First-principles data

TiN (Fm-3m), (553) surface, unreconstructed, vicinal to N-ended (111), lowest-energy edge termination in PBEsol at midway chemical potentials, whose least coordinated atom is N with 3 neighbours, with 0.67 fewer N atoms per period than the crystal and its terraces would have by LDA on rescaled PBEsol geometries (remark: not checked against measurements) => surface energy (chemical potentials midway between the pure elements' limits) 3.77 J/m²
hexagonal La2O3 (P-3m1), F on O's site, in its lowest form at each charge by HSE06 (remark: not checked against measurements) => relaxation volume (charge -1, Fermi level at the valence band top) 7.7 Å³, relaxation volume (charge -1, Fermi level at the conduction band bottom) 6.9 Å³
the aqueous cleavage of the Ge-Ge bond of GeH2(GeH3)-GeH3 (a cluster model of germanium) by water, 3 further explicit waters, in pure water, direct path with no adduct by DLPNO-CCSD(T)/CBS//B3LYP-D4 plus ωB97M-V/SMD solvation (remark: this method missed its lab check; in ωB97M-V/SMD it lies below a neighboring minimum, so is no barrier from that side) => Gibbs energy of the second transition state relative to the separated reactants (H transfer, 25 °C) 164.2 kJ/mol
substrate-free film of 5 cation planes cleaved parallel to (111) from a rhombohedral HfO2 crystal (R3), indexed on a 5.1 × 5.1 × 5.1 Å cell, with 1 × (OH⁻ added on the positive face and H⁺ added on the negative face) per 44 Å² cell, faces named by its polarization as cut by r²SCAN on r²SCAN+rVV10 geometries (remark: not checked against measurements; the film left that phase as it relaxed, and what it became depends on the search) => excess energy per surface area (mean of both faces, relative to the crystal and free H2O at 0 K) 0.591 J/m², energy relative to the bulk monoclinic (P21/c) phase and free H2O at 0 K 366.2 meV per cation
Si(nPr)(OMe)3 adsorbed on bare W(110), coverage 0.67 per nm², reacted: split into SiC5H13O2 (on W) and CH3O (on W), 1 Si-O bond opened by r²SCAN+rVV10 (remark: this method missed its lab check; other products may be lower) => reactive adsorption energy from the gas (negative if exothermic) -2.76 eV
transition state of the gas-phase protolysis Co(tmeda)Cl2 + HI → Co(tmeda)ClI + HCl, quartet path; tmeda: tetramethylethylenediamine by ωB97X-D3(BJ) => magnitude of the imaginary frequency 324 cm-1, total Hirshfeld charge on the first reactant's atoms 0.08 e, net spin population on the first reactant's atoms 2.94
gas-phase dissociative electron attachment e⁻ + AuMe3(PMe3) → AuMe2(PMe3) + CH3⁻ by ωB97M-V//ωB97X-D3(BJ) (remark: not checked against measurements) => thermochemical threshold energy at 0 K 2.43 eV
gaseous SiMe2F(NHSiMe3), name: fluorodimethyl(trimethylsilylamino)silane by ωB97X-D3(BJ) => zero-point energy 5.607 eV
HfO2 in the tetragonal P42/nmc structure with Sr replacing 3.12% of the cations, charge-balanced by vacancies on 1.56% of the O sites, in-plane cell vectors of the polar phase's (111) plane scaled by -3% biaxial strain, own orientation of lowest energy, one special quasi-random Hf31SrO63 cell by LDA (remark: not checked against measurements; the tetragonal cell is distorted, and is tetragonal only on average) => computed band gap (counting any defect levels) 3.83 eV
hydroxyl-covered monoclinic ZrO2(-111) with 4.5 bridged OH groups per nm², band of the antisymmetric C-H stretch of CH3 bonded to Si (6 modes per cell) at the reacting site after the step O-H* + SiMe3(NMe2) → O-SiMe3* + HNMe2, A_cell = 1.3 nm² by GGA-PBEsol (remark: such values missed their lab check in r2SCAN+rVV10; the product may have lower forms) => harmonic wavenumber (intensity-weighted mean) 3031 cm-1
(111) face of Si with one Si–H bond per top-layer atom, ordered monolayer of the alkene C14H25F3 (Si-H* + R-CH=CH2 → Si-CH2CH2R*, R = 12,12,12-trifluorododecyl) by r²SCAN+rVV10 on rev-vdW-DF2 geometries (remark: this kind of calculation missed its lab check) => packing density with the lowest energy per molecule (out of 3.13 and 3.91) 3.91 molecules/nm²
C at the Cu(111)/Ta2N(0001) coincidence interface (trigonal Ta2N, Ta-terminated), 0.72 nm² of interface per solute atom, surface cell ratio 13:9, relative rotation 13.9°, residual Ta2N strain -1.2% / -1.2% by GGA-PBEsol (remark: the same calculation in r2SCAN missed its lab check; an idealized interface, with no sites tried inside the Ta2N; the conductor would break within itself first) => Rice-Wang change in the work of separation per solute atom (negative if embrittling) (solute on the Cu fracture surface) 1.61 eV